Calculated properties

We ran r²SCAN on monoclinic YNb₂O₆ (C2/m) and found that its log moment slope with log volume is 0.16 and its hydrostatic bulk modulus is 132 GPa.
When hexagonal GdScH₂Cl₄ (P6̄m2) is calculated with r2SCAN+rVV10, the volume is 18.4 Å³/atom.
We ran r2SCAN+U+rVV10 on monoclinic Rb₂CrSnCl₆ (C2/m) and found that its sizes of spin moments (with spin-orbit coupling, Cr) is 3.46 μB.
We ran r²SCAN on tetragonal Sr₂Pt₆BAs (I4mm) and found that its field gradient Vzz (Sr) is -1.13 ×10²¹ V/m², its field gradient's asymmetry (Sr) is 0.10, its quadrupole coupling size (Sr) is 8.30 MHz, its highest NQR line (Sr) is 1.38 MHz, its field gradient Vzz (B) is -0.84 ×10²¹ V/m² and its field gradient's asymmetry (B) is 0.00.
When trigonal ZrWMoO₈ (P3m1) is calculated with r2SCAN+rVV10, the electrons per atom (filled shells, Zr 4d) is 1.6, the band centre from the valence band top (filled shells, Zr 4d) is -3.16 eV, the electrons per atom (filled shells, W 5d) is 3.1, the band centre from the valence band top (filled shells, W 5d) is -3.45 eV, the electrons per atom (filled shells, Mo 4d) is 3.4 and the band centre from the valence band top (filled shells, Mo 4d) is -3.57 eV.
We ran r2SCAN+U+rVV10 on Rb2TlCrBr6 (P21/c) and found that its hole mass (at 4° from a) is 1.6 m_e, its hole mass (at 4° from the normal to the ab plane) is 3.1 m_e and its hole mass (along b) is 3.9 m_e.
When orthorhombic LuNiGe₂ (Cmcm) is calculated with r²SCAN, the resistivity times mean free path along worst axis is 24.5 ×10⁻¹⁶ Ω m².
When BaWO₄-II is calculated with r²SCAN, the elastic constant (C46) is -6.3 GPa.
We ran r²SCAN on PdV2S4 (P-1) and found that its gap slope with pressure is -81.8 meV/GPa, its computed gap slope with log volume is 4.64 eV, its log moment slope with log volume is 0.83 and its hydrostatic bulk modulus is 56.7 GPa.
When rhombohedral Na₂TlPmI₆ (R3) is calculated with r2SCAN+rVV10, the nearest neighbours (Pm–I) is 3.10 Å, the nearest neighbours (Na–I) is 3.14 Å and the nearest neighbours (Tl–I) is 3.38 Å.
When rhombohedral Y₈As₃NSe₄ (R3̄m) is calculated with r²SCAN, the reflectance (450 nm) is 25 %, the reflectance (550 nm) is 18 %, the reflectance (633 nm) is 12 % and the reflectance (650 nm) is 13 %.
We ran r²SCAN on tetragonal Zr₅Ga₂Ge (I4/mcm) and found that its mean Bader basin volume (Zr) is 17.9 Å³, its mean Bader basin volume (Ga) is 22.6 Å³ and its mean Bader basin volume (Ge) is 27.1 Å³.
We ran r²SCAN on tetragonal Aurivillius-phase BaBi₄Ti₄O₁₅ and found that its mean Bader basin volume (Ba) is 19.7 Å³, its mean Bader basin volume (Bi) is 17.8 Å³, its mean Bader basin volume (Ti) is 6.7 Å³ and its mean Bader basin volume (O) is 12.3 Å³.
When orthorhombic YCuSnTe₃ (Cmcm) is calculated with r2SCAN + spin-orbit coupling, the valence spin splitting is 0.00 meV, the valence spin splitting coefficient α is 0.00 eV Å, the conduction spin splitting is 0.00 meV and the conduction spin splitting coefficient α is 0.00 eV Å.
When tetragonal Ca₂Pt₄AuSi₃ (P4̄m2) is calculated with r²SCAN, the states at the Fermi level is 0.49 per eV per atom.
When tetragonal HfTi₂Nb (P4/mmm) is calculated with r²SCAN, the states at the Fermi level per eV per atom of its element (Hf 5d) is 0.67, the states at the Fermi level per eV per atom of its element (Ti 3d) is 0.83 and the states at the Fermi level per eV per atom of its element (Nb 4d) is 0.47.
We ran r²SCAN on orthorhombic SrFe₂B₆ (Immm) and found that its states at the Fermi level is 0.22 per eV per atom.
We ran r²SCAN on tetragonal Nb₃CrMn₂ (P4/mmm) (remark: metallic, and in good metals electrons carry most of the heat) and found that its bulk over shear modulus is 2.25, its longitudinal sound speed is 6.34 km/s, its transverse sound speed is 3.35 km/s, its mean sound speed is 3.75 km/s, its Debye temperature is 458 K and its minimum lattice thermal conductivity is 1.2 W/(m K).
When triclinic K₂MoCl₄F₂ (P1̄) is calculated with r2SCAN+U, the energy above hull is 10 meV/atom and the density is 2.82 g/cm³.
When AlPS4 (I-4) is calculated with HSE06, the computed least direct gap is 3.77 eV and the computed band gap with spin-orbit coupling is 3.49 eV.
We ran r²SCAN on Pb3V2O8 (P21/c) and found that its nearest neighbours (V–O) is 1.69 Å and its nearest neighbours (Pb–O) is 2.35 Å.
When Mg2Pd6BP (P-1) is calculated with r²SCAN, the elastic constant (C44) is 42.4 GPa, the elastic constant (C55) is 27.2 GPa, the elastic constant (C66) is 28.0 GPa, the elastic constant (C14) is -21.9 GPa, the elastic constant (C15) is -3.5 GPa and the elastic constant (C16) is -12.8 GPa.
We ran r²SCAN on cubic Cu₄AgSn (F4̄3m) and found that its reflectance (450 nm) is 62 %, its reflectance (550 nm) is 64 %, its reflectance (633 nm) is 70 % and its reflectance (650 nm) is 68 %.
When tetragonal Ba₂PtSbN (P4/mmm) is calculated with HSE06, the computed band gap is 0.00 eV.
When trigonal NaYGeCl₆ (P3̄1c) is calculated with r2SCAN+rVV10, the mean Bader charge (Na) is 0.89 e, the mean Bader charge (Y) is 2.18 e, the mean Bader charge (Ge) is 1.20 e and the mean Bader charge (Cl) is -0.71 e.
When Sr2Ag2Ge (C2/c) is calculated with r²SCAN, the field gradient Vzz (Ge) is 3.44 ×10²¹ V/m², the field gradient's asymmetry (Ge) is 0.72, the quadrupole coupling size (Ge) is 16.3 MHz and the highest NQR line (Ge) is 2.60 MHz.
When monoclinic Ra₂Cu₂PuS₅ (C2/m) is calculated with r2SCAN+rVV10, the magnetisation is 0.20 T.
We ran r²SCAN on Ni5Rh4Ir (C2/m) and found that its states at the Fermi level per eV per atom of its element (Ni 3d) is 0.94, its states at the Fermi level per eV per atom of its element (Rh 4d) is 1.01 and its states at the Fermi level per eV per atom of its element (Ir 5d) is 1.02.
We ran HSE06 on monoclinic Nb₉MoO₂₅ (C2) and found that its computed least direct gap is 0.14 eV.
We ran r²SCAN on rhombohedral Zr₃C (R3̄m) and found that its permittivity at 633 nm (ε1) is 1.6 and its permittivity at 633 nm (ε2) is 9.0.
We ran r²SCAN on Sr3Zn2Si2 (C2/m) and found that its volume is 26.8 Å³/atom.
When monoclinic Bi₄O₅I₂ (P2₁) is calculated with HSE06, the computed least direct gap is 3.33 eV, the computed band gap with spin-orbit coupling is 2.62 eV and the computed least direct gap with spin-orbit coupling is 2.69 eV. As measured, it has an optical gap of 2.18 eV (monoclinic, previously reported value).